Simulation summary

Formula  System  Theory  Remark  Transition level ε(-/+) measured down from the CBM [eV]
amorphous InGaZnO4 (quenching rate = 3 K/ps) with one O atom replaced by Cl  original local environment of the O site: 1 Ga at 1.85 Å, 1 Zn at 1.96 Å, 2 In at 2.16 and 2.38 Å  HISS  a learned potential made the glass; not checked against measurements; one site in one model  -0.43